Computed values

[rev-vdW-DF2] Si₂H₆* dissociating to SiH₃SiH₂* + H* on Co/Si-terminated CoSi(100) at 3.2 Me-amd/nm², 1.56 nm² cell, Me-amd: N,N'-dimethylacetamidinate (remark: this method missed its lab check on clean surfaces' barriers; the layer has a lower arrangement that the search missed; the clean surface's cell may differ in width): transition-state energy relative to that on the clean surface, both referenced to the gas phase = 1.19 eV
[rev-vdW-DF2] AlH(CH₃)₂* → Al(CH₃)₂* + H* on Al-terminated θ-CuAl₂(001) with 6.8 I/nm² preadsorbed, slab cell with a surface area of 1.46 nm² (remark: this method missed its lab check on clean surfaces' barriers; the surface itself rearranges; the layer rearranges into a higher form than its reference, and a lower one may exist; it binds differently on the clean surface): transition-state energy relative to that on the clean surface, both referenced to the gas phase = 0.70 eV
[RPBE//rev-vdW-DF2] reaction NiCp(NO)* → Ni(Cp)* + NO* on Si-terminated NiSi2(111) precovered with 7.8 H per nm², slab cell with a surface area of 1.15 nm² (remark: the layer rearranges into a higher form than its reference, and a lower one may exist; it binds differently on the clean surface): transition-state energy relative to that on the clean surface, both referenced to the gas phase = 1.36 eV
[r2SCAN+rVV10//rev-vdW-DF2] formation of CH₃O* and H* from CH₃OH* on the Ru(10-15) slab with Cp preadsorbed at a surface density of 1.8 nm⁻², slab cell with a surface area of 1.69 nm² (remark: the same calculation in rev-vdW-DF2 missed its lab check on clean surfaces' barriers; the clean surface's cell may differ in width): transition-state energy relative to that on the clean surface, both referenced to the gas phase = 0.41 eV
[RPBE//rev-vdW-DF2] decomposition of surface-bound CH₃CH(CH₃)OH to surface-bound CH₃CH(CH₃)O and H on Mo(110) with 8.0 coadsorbed Cl atoms per nm², slab cell with a surface area of 1.12 nm²: transition-state energy relative to that on the clean surface, both referenced to the gas phase = 1.42 eV
[rev-vdW-DF2] surface step Si₂Cl₆* → SiCl₂SiCl₃* + Cl* on the Ni termination of δ-Ni₂Si(100) (cell axes b < a < c) covered beforehand with 1.9 CH₂CHCH₂ per nm², slab cell with a surface area of 1.05 nm² (remark: this method missed its lab check on clean surfaces' barriers; the saddle is mainly another motion than the bond's breaking; the clean surface's value is doubtful): transition-state energy relative to that on the clean surface, both referenced to the gas phase = 0.05 eV
[RPBE//rev-vdW-DF2] the reaction Ir(hfac)(CO)2* → Ir(hfac)(CO)* + CO* on Ir(211) precovered with 2.2 B per nm², 1.82 nm² cell, hfac: hexafluoroacetylacetonate (remark: it binds differently on the clean surface): transition-state energy relative to that on the clean surface, both referenced to the gas phase = 0.43 eV
[RPBE//rev-vdW-DF2] the reaction Si3H8* → SiH3SiHSiH3* + H* on Si-terminated NbSi2(10-12) precovered with 13.7 Si per nm², 1.53 nm² cell (remark: the layer has a lower arrangement that the search missed; it binds differently on the clean surface): transition-state energy relative to that on the clean surface, both referenced to the gas phase = 1.04 eV
[optB88-vdW//rev-vdW-DF2] SiH₂Cl₂* → SiHCl₂* + H* (MnP-type RhSi(011), b < a < c, Si-terminated, precovered with 12.6 Si nm⁻²), slab cell with a surface area of 1.58 nm² (remark: the same calculation in rev-vdW-DF2 missed its lab check on clean surfaces' barriers; the search may have missed a lower arrangement of the layer; it binds differently on the clean surface): transition-state energy relative to that on the clean surface, both referenced to the gas phase = 0.48 eV
[RPBE//rev-vdW-DF2] reaction Mo((CH3)3CN)2(N(CH3)2)2* → Mo(CH3C(CH2)(CH3)N)((CH3)3CN)(N(CH3)2)2* + H* on Si-terminated tetragonal MoSi2(112) precovered with 1.8 (CH3)3CN per nm², slab cell with a surface area of 1.65 nm² (remark: the surface itself rearranges; it binds differently on the clean surface): transition-state energy relative to that on the clean surface, both referenced to the gas phase = 3.11 eV
[optB88-vdW//rev-vdW-DF2] decomposition of SiCl₃OH* to SiCl₃* + OH* on t-WSi₂(112) with Si termination and a precoverage of 12.9 O/nm², slab cell with a surface area of 1.24 nm² (remark: the same calculation in rev-vdW-DF2 missed its lab check on clean surfaces' barriers; the surface itself rearranges; may include a further rebuilding of the surface; only an estimate, as no saddle converged; it binds differently on the clean surface; the clean surface's value is doubtful): transition-state energy relative to that on the clean surface, both referenced to the gas phase = 0.47 eV
[RPBE//rev-vdW-DF2] reaction TaF₅* → TaF₄* + F* on Si-terminated TaSi₂(10-12) precovered with 3.9 N(CH₃)₂ per nm², slab cell with a surface area of 1.53 nm² (remark: the layer rearranges into a higher form than its reference, and a lower one may exist; it binds differently on the clean surface): transition-state energy relative to that on the clean surface, both referenced to the gas phase = 2.38 eV